DFT results

tetragonal Ir3WTi4 (space group P4/mmm, tetragonal)
functional: r²SCAN
states at Fermi level with spin-orbit coupling: 0.77 per eV per atom
cohesive energy with spin-orbit coupling: 6.39 eV/atom

tetragonal SnZn2Rh4Ti (space group P4/mmm, tetragonal)
functional: r²SCAN
states at Fermi level with spin-orbit coupling: 0.29 per eV per atom

hexagonal Au6Sr2Ge3 (space group P-62m, hexagonal)
functional: r²SCAN
states at Fermi level with spin-orbit coupling: 0.42 per eV per atom

tetragonal Pt4Ni3Ta (space group I4/mmm, tetragonal)
functional: r²SCAN
states at Fermi level with spin-orbit coupling: 0.69 per eV per atom
cohesive energy with spin-orbit coupling: 5.62 eV/atom

monoclinic PtFe2 (space group C2/m, monoclinic)
functional: r²SCAN
states at Fermi level with spin-orbit coupling: 0.68 per eV per atom
cohesive energy with spin-orbit coupling: 4.97 eV/atom

trigonal AuIr2Ba6 (space group P-31m, trigonal)
functional: r²SCAN
states at Fermi level with spin-orbit coupling: 0.62 per eV per atom

orthorhombic SnGaNi4 (space group Pmc21, orthorhombic)
functional: r²SCAN
states at Fermi level with spin-orbit coupling: 0.34 per eV per atom

monoclinic Ga4Ta11 (space group P2/m, monoclinic)
functional: r²SCAN
states at Fermi level with spin-orbit coupling: 0.59 per eV per atom

La8CoRh2Au (space group P2/m)
functional: r²SCAN
states at Fermi level with spin-orbit coupling: 0.77 per eV per atom

orthorhombic CuRh4Hf3 (space group Pmmm, orthorhombic)
functional: r²SCAN
states at Fermi level with spin-orbit coupling: 0.28 per eV per atom
cohesive energy with spin-orbit coupling: 6.22 eV/atom

rhombohedral Ac4N3 (space group R-3m, rhombohedral)
functional: r²SCAN+rVV10
states at Fermi level with spin-orbit coupling: 0.42 per eV per atom

monoclinic AuBaN (space group C2/m, monoclinic)
functional: r²SCAN+rVV10
states at Fermi level with spin-orbit coupling: 0.13 per eV per atom

orthorhombic PuNpBiO2 (space group Cmcm, orthorhombic)
functional: r²SCAN
states at Fermi level with spin-orbit coupling: 0.62 per eV per atom

orthorhombic Pt2CaGe (space group Cmcm, orthorhombic)
functional: r²SCAN
states at Fermi level with spin-orbit coupling: 0.40 per eV per atom

RuIrGa2 (space group P4/mmm)
functional: r²SCAN
states at Fermi level with spin-orbit coupling: 0.34 per eV per atom

orthorhombic PtIrRuNb (space group Pmmm, orthorhombic)
functional: r²SCAN
states at Fermi level with spin-orbit coupling: 0.39 per eV per atom
cohesive energy with spin-orbit coupling: 6.58 eV/atom